Within r2SCAN+rVV10, orthorhombic LaCrO3 (001) on a cubic LaAlO3 (110) substrate is found to have a work of separation of 3.87 J m⁻², a d_min (film–substrate) of 1.89 Å and an interface dipole potential step ΔV of 0.03 eV.

L12 CuAu3 (100) on a bcc K (100) substrate was studied in r2SCAN+rVV10, where its work of separation equals 1.54 J m⁻², its d_min (film–substrate) equals 3.04 Å and its Φ(film) − Φ(substrate) equals 2.75 eV.

tetragonal AlInP2 (001) [zincblende (100)] on a tetragonal ZrO2 (001) substrate was studied in r2SCAN+rVV10, where its work of separation equals 0.47 J m⁻², its d_min (film–substrate) equals 2.24 Å and its interface dipole potential step ΔV equals 0.09 eV.

cubic CoSi2 (111) on a tetragonal CuAlSe2 (101) substrate was studied in r2SCAN+rVV10 (remark: this method failed a lab check: work of separation), where its work of separation equals 1.22 J m⁻².

tetragonal GeO2 (110) on a hexagonal InN (11-20) substrate was studied in r2SCAN+rVV10, where its work of separation equals 1.25 J m⁻², its d_min (film–substrate) equals 1.92 Å and its interface dipole potential step ΔV equals 1.50 eV.

Within r2SCAN+rVV10, hexagonal Zr3Al3C5 (0001) on a hexagonal MnAs (10-11) substrate is found to have a work of separation of 2.30 J m⁻², a d_min (film–substrate) of 2.45 Å and a Φ(film) − Φ(substrate) of -1.71 eV.

Within r2SCAN+rVV10, hexagonal CuScO2 (11-20) on a cubic SiGe (110) substrate is found to have a work of separation of 1.32 J m⁻², a d_min (film–substrate) of 1.68 Å and an interface dipole potential step ΔV of -1.34 eV.

CaF2 (111) (fluorite structure) covered by Ir (001) was studied in r2SCAN+rVV10 (remark: this method failed a lab check: a work of adhesion's change between two substrates), where its work of separation equals 0.52 J m⁻², its W_adh (upper limit 2 × metal surface energy) equals 0.52 J m⁻² and its contact angle θ equals 149 degrees.

I4/mmm Rb2HgO2(001) on I-42d CuPN2(101) was studied in r2SCAN+rVV10, where its work of separation equals 0.86 J m⁻², its d_min (film–substrate) equals 1.87 Å and its interface dipole potential step ΔV equals -3.13 eV.

monoclinic Y2SiO5 (11-1) on an α-BaCu2S2 (001) substrate was studied in r2SCAN+rVV10, where its work of separation equals 1.32 J m⁻², its d_min (film–substrate) equals 2.10 Å and its interface dipole potential step ΔV equals -0.21 eV.

orthorhombic CrB (010) on a cubic SrTiO3 (100) substrate was studied in r2SCAN+rVV10 (remark: this method failed a lab check: work of separation), where its work of separation equals 2.72 J m⁻².

Within r2SCAN+rVV10, Fd-3m ZrMo2(110) on R-3m RbHoSe2(10-14) (remark: this method failed a lab check: work of separation) is found to have a work of separation of 1.45 J m⁻².